First-principles data

Calculations on the reaction Al(acac)(CH3)* → Al(CH3)* + acac* on Ru(10-15) (acac: acetylacetonate) with r2SCAN+rVV10//rev-vdW-DF2 (remark: the same calculation in rev-vdW-DF2 missed its lab check; the saddle is mainly another motion than the bond's breaking) yield an activation barrier from the adsorbed reactant of 1.12 eV. With optB88-vdW//rev-vdW-DF2, we obtain for the reaction H2* → 2 H* on Si-terminated MnP-type RhSi(011) (axes b < a < c) (remark: the same calculation in rev-vdW-DF2 missed its lab check; DFT didn't follow the whole path) an activation barrier from the adsorbed reactant of 0.32 eV and an energy of the transition state relative to the gas-phase reactant of 0.25 eV.